Computed values

compound	space group	system	method	remark	result
amorphous Ta₂O₅ surface bearing 4.7 OH groups per nm²	-	reaction C4H10O3P* + H2 → BuPO3H2 + H* at a full inhibitor layer of butylphosphonic acid (bound by BuPO3H2 + OH* → PC4H10O3* + H2O; 4.7 per nm²), 1.27 nm² cell, gas at 10 Pa	transition-state theory on HSE06-D3(BJ)//r²SCAN+rVV10	r2SCAN+rVV10 missed its lab check on layers' densities and losses; one patch of a glass that a learned potential made; the loss may only thin the layer; the reference surface relaxed to a lower form; the slab has a lower form	lg(r_net / s⁻¹) per site, competing pathways excluded, T = 150 °C -19.8; lg(r_net / s⁻¹) per site, competing pathways excluded, T = 250 °C -13.9; lg(r_net / s⁻¹) per site, competing pathways excluded, T = 350 °C -9.9; lg(r_net / s⁻¹) per site, competing pathways excluded, T = 450 °C -7.0
perovskite SrTiO3 with 1 Ba for Sr in 4 formula units	-	stress-free, space group Pm, pseudocubic axes a ≤ b ≤ c	r²SCAN+rVV10	this method missed its lab check; a lower form of the perovskite cell exists; the cell is polar, so this may be a frozen ferroelectric's response; omits the quantum motion that keeps real SrTiO3 non-polar	ω_soft (E ∥ a) 71 cm^-1; soft TO mode frequency for E ∥ b 100 cm^-1; soft-mode frequency (E ∥ c) 100 cm^-1; relative contribution of the soft mode to the lattice dielectric constant along a 0.93; ratio of the soft-mode dielectric strength to the ionic permittivity along b 0.31; soft-mode fraction of the ionic dielectric constant along c 0.31
interstitial O in amorphous In-Ga-Zn oxide (In:Ga:Zn = 1:2:1)	-	at a site where it rests at charge 0 as a peroxide ion, with O bonded to Zn at 2.04 Å, Zn at 2.04 Å, Zn at 2.05 Å, and O bonded to Ga at 2.01 Å, In at 2.20 Å	DD-PBE0	a learned potential made the glass; not checked against measurements, and a related check on crystals missed; a single hole may be bound too weakly; one site in one model; includes a lasting rearrangement of the glass	transition level ε(−/2−) measured down from the CBM 2.05 eV; transition level ε(−/2−) measured from the VBM 1.72 eV
OH-terminated α-Al₂O₃(0001) with 15.3 bridging OH nm⁻²	-	band of the Hf-O stretch of O bonded to two Al and Hf (mixed with the skeletal bend at Al bonded to six O; Al-O stretch of O bonded to two Al and Hf; one mode per cell) at the reacting site after the step O-H* + HfI4 → O-HfI3* + HI, 1.4 nm² cell	rev-vdW-DF2	such values missed their lab check in r2SCAN+rVV10; the product may have lower forms	harmonic frequency ω 748 cm^-1
Cu_4 cluster on the bare buckled-dimer Si(100) surface in its p(2×2) cell	-	lowest form found, unreacted with the surface	rev-vdW-DF2	the same calculation in r2SCAN+rVV10 missed its lab check; may include a change of the surface itself; an atom lies within the surface	energy required to detach a single atom from the cluster onto the bare surface as an isolated adatom 0.34 eV
beryllia (BeO)	P6₃mc, no. 186	shear displacement by [0001] across the (101̄0) plane, between atomic planes 1.55 Å apart	PBEsol on r²SCAN geometries	not checked against measurements; a relaxation didn't converge; the crystal came apart on this path, so it's no barrier to slip	unstable stacking fault energy γ_usf with relaxation only normal to the slip plane 3793 mJ/m²
thermal atomic layer deposition of NiAl on the Al/Ni-terminated NiAl(110) surface with sequential Ni(CH₂CHCH₂)₂ and Al(CH₃CH(CH₂)CH₃)3 pulses	-	doses: 10 Pa for 2 s then 100 Pa for 10 s, with 5 s purges	a mean-field microkinetic model on RPBE//rev-vdW-DF2 (worse than guessing on published processes)	this model missed its lab check; growth from the precursor alone may be false; the model has no sink for the precursor's carbon, so any that stays limits growth; no growth of NiAl; that may be false, as this functional puts deposition too far uphill	net areal density of Al atoms added per cycle at 100 °C 0.00 atoms/nm²; net areal density of Ni atoms added per cycle at 100 °C 0.00 atoms/nm²; net areal density of Al atoms added per cycle at 200 °C 0.00 atoms/nm²; net areal density of Ni atoms added per cycle at 200 °C 0.00 atoms/nm²; net areal density of Al atoms added per cycle at 300 °C 0.00 atoms/nm²; net areal density of Ni atoms added per cycle at 300 °C 0.00 atoms/nm²
polar orthorhombic HfO₂ with Ce substituting for 3.12% of the cations	-	stress-free, one quasi-random Hf31CeO64 cell, lowest unconstrained path found for polarization reversal in 32 formula units	HSE06 on r²SCAN+rVV10 geometries	-	calculated band-gap energy (at the transition state) 4.10 eV